Computed values

When the aqueous cleavage of the Si-O bond of Si(OSiH3)F2-OSiH3 (a cluster model of SiO2) by HF (1 further explicit water, etchant at 1 mol/L, associative path) is calculated with r²SCAN-D4/SMD//B3LYP-D4 (remark: this method missed its lab check), the Gibbs energy barrier at 25 °C (largest rise from the reactants or any minimum reached first) is 44.6 kJ/mol and the log10 of the Eyring rate per bond in s⁻¹ (25 °C, 1 mol/L of etchant) is 5.0.
When the aqueous cleavage of the Al-N bond of Al(OH)2(H2O)-NHAl(OH)2(H2O) (a cluster model of AlN) by HF (3 further explicit waters, etchant at 1 mol/L, a path on which the metal first binds the new group) is calculated with r²SCAN-D4/SMD//B3LYP-D4 (remark: this method missed its lab check; the metal has fewer neighbors than in many solids, so may react far more easily than its film; the metal may hold too few waters; ωB97M-V's barriers on metals are below measured ones; forms with a further bridge, which can be much lower, were left out), the Gibbs energy barrier at 25 °C (largest rise from the reactants or any minimum reached first) is 47.9 kJ/mol and the log10 of the Eyring rate per bond in s⁻¹ (25 °C, 1 mol/L of etchant) is 4.4.
We ran r²SCAN-D4/SMD//B3LYP-D4 on hydrolytic cleavage of the silicon–oxygen bond of the SiO2 model compound Si(OH)3-OSi(OH)3 by H3O⁺ in aqueous acid (3 added explicit waters, c(etchant) = 1 mol/L, along the associative path) (remark: this method missed its lab check; probably too high, as the hydronium must stay beside the bond) and found that its Gibbs energy barrier at 25 °C (largest rise from the reactants or any minimum reached first) is 83.6 kJ/mol and its log10 of the Eyring rate per bond in s⁻¹ (25 °C, 1 mol/L of etchant) is -1.9.
When the aqueous cleavage of the Si-O bond of Si(CH3)3-OSiH3 (a cluster model of a low-k organosilicate) by HF with acetic acid (adduct-free direct pathway, 1 M etchant as a preformed complex, 3 added explicit waters) is calculated with PBE0-D3(BJ)/SMD//B3LYP-D4 (remark: this method missed its lab check), the Gibbs energy barrier at 25 °C (largest rise from the reactants or any minimum reached first) is 98.0 kJ/mol and the log10 of the Eyring rate per bond in s⁻¹ (25 °C, 1 mol/L of preassociated etchant) is -4.4.
We ran ωB97M-V/C-PCM//B3LYP-D4 on the aqueous cleavage of the Si-O bond of Si(OH)2F-OSi(OH)3 (a cluster model of SiO2) by HCl (3 further explicit waters, etchant at 1 mol/L, its parts already together, an alternative to the lowest path found, associative path) (remark: this method missed its lab check) and found that its Gibbs energy barrier at 25 °C (largest rise from the reactants or any minimum reached first) is 90.2 kJ/mol.
When the aqueous cleavage of the Si-O bond of SiF3-OGe(OH)3 (a cluster model of SiGe's oxide) by H3PO4 (3 further explicit waters, etchant at 1 mol/L, associative path) is calculated with r²SCAN-D4/SMD//B3LYP-D4 (remark: this method missed its lab check), the Gibbs energy barrier at 25 °C (largest rise from the reactants or any minimum reached first) is 27.7 kJ/mol and the log10 of the Eyring rate per bond in s⁻¹ (25 °C, 1 mol/L of etchant) is 7.9.
When the splitting of the Si–O linkage of Si(NH2)3-OSiH3 (a molecular model of silicon oxynitride) by the OH⁻ anion in aqueous media (3 added explicit waters, c(etchant) = 1 mol/L, along the associative path) is calculated with r²SCAN-D4/SMD//B3LYP-D4 (remark: this method missed its lab check), the Gibbs energy barrier at 25 °C (largest rise from the reactants or any minimum reached first) is 60.2 kJ/mol and the log10 of the Eyring rate per bond in s⁻¹ (25 °C, 1 mol/L of etchant) is 2.3.
We ran LC-ωPBE-D3(BJ)/SMD//B3LYP-D4 on the aqueous cleavage of the Si-O bond of Si(CH3)2F-OSiH3 (a cluster model of a low-k organosilicate) by HF with H3O⁺ (3 further explicit waters, etchant at 1 mol/L, its parts already together, direct path with no adduct) (remark: this method missed its lab check; a lower path may exist) and found that its Gibbs energy barrier at 25 °C (largest rise from the reactants or any minimum reached first) is 93.1 kJ/mol and its log10 of the Eyring rate per bond in s⁻¹ (25 °C, 1 mol/L of preassociated etchant) is -3.5.
When the reaction in which H2SO4 cleaves the Ti–N bond of Ti(OH)3-NHTi(OH)3, a model fragment of an oxidised titanium nitride surface, in an aqueous medium (1 M pre-complexed etchant, +3 explicit H2O, new metal-ligand bond forms first) is calculated with PBE0-D3(BJ)/SMD//B3LYP-D4 (remark: this method missed its lab check; rough, as its top isn't a saddle; the metal has fewer neighbors than in many solids, so may react far more easily than its film; the metal may hold too few waters; ωB97M-V's barriers on metals are below measured ones; forms with a further bridge, which can be much lower, were left out), the Gibbs energy barrier at 25 °C (largest rise from the reactants or any minimum reached first) is 37.8 kJ/mol and the log10 of the Eyring rate per bond in s⁻¹ (25 °C, 1 mol/L of preassociated etchant) is 6.2.
We ran r²SCAN-D4/SMD//B3LYP-D4 on the aqueous cleavage of the Si-N bond of SiF3-NHSiH3 (a cluster model of silicon nitride) by acetic acid (explicit solvation by 3 further H2O, 1 mol dm⁻³ etchant, associative mechanism as an alternative to the lowest route found) (remark: this method missed its lab check; rough, as a constrained structure stands in for a saddle; ωB97M-V's Si-N barriers are far below those from measured etch rates) and found that its Gibbs energy barrier at 25 °C (largest rise from the reactants or any minimum reached first) is 43.7 kJ/mol.
We ran LC-ωPBE-D3(BJ)/SMD//B3LYP-D4 on Si–H cleavage of Si(OH)3-H by F⁻ (in water) (3 added explicit waters, c(etchant) = 1 mol/L, along the associative path) (remark: this method missed its lab check) and found that its Gibbs energy barrier at 25 °C (largest rise from the reactants or any minimum reached first) is 83.2 kJ/mol and its log10 of the Eyring rate per bond in s⁻¹ (25 °C, 1 mol/L of etchant) is -1.8.
We ran PBE0-D3(BJ)/SMD//B3LYP-D4 on the aqueous cleavage of the Si-N bond of SiF3-NHSiH3 (a cluster model of silicon nitride) by acid hydrolysis with H3O⁺ (3 further explicit waters, etchant at 1 mol/L, associative path) (remark: this method missed its lab check; probably too high, as the hydronium must stay beside the bond; ωB97M-V's Si-N barriers are far below those from measured etch rates) and found that its Gibbs energy barrier at 25 °C (largest rise from the reactants or any minimum reached first) is 54.7 kJ/mol and its log10 of the Eyring rate per bond in s⁻¹ (25 °C, 1 mol/L of etchant) is 3.2.